DFT results

MgAu6Ag (P-6m2), neutral Au vacancy (site 1 of 2), 24-atom cell
functional: HSEsol
density of states N(E) averaged over approximately EF ± 0.4 eV: 0.228 states/eV per atom

TaPdCu4 (No. 216), Pt_Pd defect, 1 out of 4
functional: HISS
density of states N(E) averaged over approximately EF ± 0.4 eV: 0.331 states/eV per atom

Ge3N4 (No. 141), Fe_Ge defect (4-fold site), 1 out of 12
functional: HSE06
computed largest eigenvalue gap in the neighborhood of the Fermi level: 1.419 eV
computed E_gap (HOMO-LUMO): 0.000 eV
total magnetization of the cell: 4 Bohr magnetons
largest local spin magnetic moment μ_spin: 3.768 Bohr magnetons

GaAlBi2 (No. 160), neutral H_i defect, 28 atoms/cell
functional: HSE06
density of states N(E) averaged over approximately EF ± 0.4 eV: 0.107 states/eV per atom

Cd6HgSe7 (No. 160), neutral Vac_Se defect (site 1 of 7), 42-atom cell, chemical potentials of the pure elements
functional: HSE06
remark: doubtful: it includes the strain energy of another functional's geometry
defect formation energy: 3.10 eV

Mg4YAg (No. 51)
functional: r2SCAN
density of states N(E) averaged over approximately EF ± 0.4 eV: 0.460 states/eV per atom

Li2O (No. 225), Re_Li defect, 1 out of 32
functional: PBEsol
total magnetization of the cell: 4 Bohr magnetons

CoAgCu (C2/m), (100) surface, 11.9 Å film
functional: PBEsol
computed bandgap energy: 0.00 eV

PbN3Cl (P21/m), neutral N vacancy (site 3 of 3), 40-atom cell, from the pure elements
functional: HSE06
defect formation energy: -0.05 eV

TaMn5Al4 (No. 123), (101)-oriented surface, film 11.7 angstroms in thickness
functional: PBEsol
work function Φ: 3.93 eV

MgCd3S2Te2 (No. 8)
functional: SCAN+rVV10
average electron effective mass: 0.13 m_0

NaVF4 (No. 14), Cl_F defect (site 3 of 4), 1 out of 32
functional: HSE06
computed E_gap (HOMO-LUMO): 3.153 eV
total magnetization of the cell: 16 Bohr magnetons
largest local spin magnetic moment μ_spin: 1.636 Bohr magnetons

CaCu2Sb2O4Se2 (No. 139)
functional: r²SCAN+D3(BJ)
unit cell dimension a: 3.728 angstrom
lattice constant c: 25.54 angstrom

LaIr4B4 (P42/n), P substituting for B, 1 in 16
functional: r2SCAN
substitutional energy: 0.49 eV

Zr3Ti3GaSb2 (No. 189)
functional: HSE06
density of states N(E) averaged over approximately EF ± 0.4 eV: 0.287 states/eV per atom
isotropic shear modulus μ (Hill approximation): 78.70 GPa
Young's modulus E in the Hill approximation: 195.8 GPa
c11: 231.5 GPa
c12: 79.01 GPa
c13: 82.02 GPa

TiPdZn2 (No. 216), neutral Pd_Zn defect (next to 4 Pd and 4 Zn), 32 atoms/cell
functional: LDA
density of states N(E) averaged over approximately EF ± 0.4 eV: 0.570 states/eV per atom

TiCoPdGa (No. 119), neutral Co_Pd defect, 32 atoms/cell
functional: LDA
remark: doubtful: the average over energy may be far from the value at the Fermi level itself, and can even change the other way
density of states N(E) averaged over approximately EF ± 0.4 eV: 0.567 states/eV per atom

YSc2Hf3N6 (C2/m), neutral Hf vacancy (site 2 of 2), 36-atom cell
functional: r2SCAN
density of states N(E) averaged over approximately EF ± 0.4 eV: 0.188 states/eV per atom

orthorhombic BeSiN2 (Pna21), (010) surface, 5.7 Å film
functional: HSE06
IP: 7.43 eV

BaAg2Al (No. 166)
functional: PBEsol
θD from the mean sound velocity: 202.6 K

AgZnPS2O2 (No. 5)
functional: sX-LDA
computed bandgap energy: 3.09 eV

Ti2AlO (P63/mmc), neutral Ti vacancy, 32-atom cell, from the pure elements
functional: PBEsol
defect formation energy: 1.95 eV

BaSrCl4 (R-3m)
functional: PBEsol
remark: doubtful
average electron effective mass: 0.38 m_0

Hf4PtS10 (No. 12)
functional: LDA
remark: doubtful: it includes the strain energy of another functional's geometry
enthalpy of formation: -1.42 eV atom⁻¹